Ca2Pt3GeSi4 (P-4m2, No. 115) / r²SCAN / interband imaginary permittivity ε″ at 0.5 eV 88 / interband imaginary permittivity ε″ at 0.75 eV 44 / interband imaginary permittivity ε″ at 1 eV 28 / interband imaginary permittivity ε″ at 1.25 eV 20 / interband imaginary permittivity ε″ at 1.5 eV 21 / interband imaginary permittivity ε″ at 2 eV 15
TiPdAgAl (F-43m, No. 216) / r²SCAN / interband imaginary permittivity ε″ at 0.5 eV 23 / interband imaginary permittivity ε″ at 0.75 eV 38 / interband imaginary permittivity ε″ at 1 eV 43 / interband imaginary permittivity ε″ at 1.25 eV 27 / interband imaginary permittivity ε″ at 1.5 eV 18 / interband imaginary permittivity ε″ at 2 eV 14
Mg14ZnBi (Amm2, No. 38) / r²SCAN / interband imaginary permittivity ε″ at 3 eV 4.0 / interband imaginary permittivity ε″ at 5 eV 0.90
YWN2 (Pnma, No. 62) / r²SCAN / interband imaginary permittivity ε″ at 0.5 eV 14 / interband imaginary permittivity ε″ at 0.75 eV 11 / interband imaginary permittivity ε″ at 1 eV 10 / interband imaginary permittivity ε″ at 1.25 eV 11 / interband imaginary permittivity ε″ at 1.5 eV 12 / interband imaginary permittivity ε″ at 2 eV 8.8
Hf6TaIn5 (Cmmm, No. 65) / r²SCAN / interband imaginary permittivity ε″ at 3 eV 16 / interband imaginary permittivity ε″ at 5 eV 10
CrFe7 (Fm-3m) / r²SCAN / interband imaginary permittivity ε″ at 0.5 eV 94 / interband imaginary permittivity ε″ at 0.75 eV 100 / interband imaginary permittivity ε″ at 1 eV 79 / interband imaginary permittivity ε″ at 1.25 eV 33 / interband imaginary permittivity ε″ at 1.5 eV 24 / interband imaginary permittivity ε″ at 2 eV 21
Ca3Ag11 (Immm, No. 71) / r²SCAN / interband imaginary permittivity ε″ at 3 eV 2.5 / interband imaginary permittivity ε″ at 5 eV 4.0
SrRuOsP2 (I-4m2, No. 119) / r²SCAN / interband imaginary permittivity ε″ at 0.5 eV 12 / interband imaginary permittivity ε″ at 0.75 eV 12 / interband imaginary permittivity ε″ at 1 eV 12 / interband imaginary permittivity ε″ at 1.25 eV 11 / interband imaginary permittivity ε″ at 1.5 eV 13 / interband imaginary permittivity ε″ at 2 eV 13
Zr2Pt3Zn (P4mm, No. 99) / r²SCAN / interband imaginary permittivity ε″ at 0.5 eV 15 / interband imaginary permittivity ε″ at 0.75 eV 8.9 / interband imaginary permittivity ε″ at 1 eV 11 / interband imaginary permittivity ε″ at 1.25 eV 16 / interband imaginary permittivity ε″ at 1.5 eV 16 / interband imaginary permittivity ε″ at 2 eV 15
CaMg5Rh6 (Immm, No. 71) / r²SCAN / interband imaginary permittivity ε″ at 3 eV 7.7 / interband imaginary permittivity ε″ at 5 eV 5.6
Ca2Ni4GeSi3 (P-4m2, No. 115) / r²SCAN / interband imaginary permittivity ε″ at 0.5 eV 79 / interband imaginary permittivity ε″ at 0.75 eV 54 / interband imaginary permittivity ε″ at 1 eV 38 / interband imaginary permittivity ε″ at 1.25 eV 21 / interband imaginary permittivity ε″ at 1.5 eV 16 / interband imaginary permittivity ε″ at 2 eV 9.6
YIrAl4 (Cmcm, No. 63) / r²SCAN / interband imaginary permittivity ε″ at 3 eV 16 / interband imaginary permittivity ε″ at 5 eV 7.8
La3Ag4Sn4 (Immm, No. 71) / r²SCAN / interband imaginary permittivity ε″ at 0.5 eV 29 / interband imaginary permittivity ε″ at 0.75 eV 16 / interband imaginary permittivity ε″ at 1 eV 14 / interband imaginary permittivity ε″ at 1.25 eV 19 / interband imaginary permittivity ε″ at 1.5 eV 23 / interband imaginary permittivity ε″ at 2 eV 19
Zr2IrZn (P21/m, No. 11) / r²SCAN / interband imaginary permittivity ε″ at 0.5 eV 62 / interband imaginary permittivity ε″ at 0.75 eV 48 / interband imaginary permittivity ε″ at 1 eV 38 / interband imaginary permittivity ε″ at 1.25 eV 32 / interband imaginary permittivity ε″ at 1.5 eV 28 / interband imaginary permittivity ε″ at 2 eV 21
Ag8Zn2In (C2/m, No. 12) / r²SCAN / interband imaginary permittivity ε″ at 0.5 eV 77 / interband imaginary permittivity ε″ at 0.75 eV 48 / interband imaginary permittivity ε″ at 1 eV 21 / interband imaginary permittivity ε″ at 1.25 eV 9.1 / interband imaginary permittivity ε″ at 1.5 eV 5.4 / interband imaginary permittivity ε″ at 2 eV 5.0
Pt15Zn4Sn (P4/mmm) / r²SCAN / interband imaginary permittivity ε″ at 0.5 eV 90 / interband imaginary permittivity ε″ at 0.75 eV 47 / interband imaginary permittivity ε″ at 1 eV 38 / interband imaginary permittivity ε″ at 1.25 eV 31 / interband imaginary permittivity ε″ at 1.5 eV 31 / interband imaginary permittivity ε″ at 2 eV 31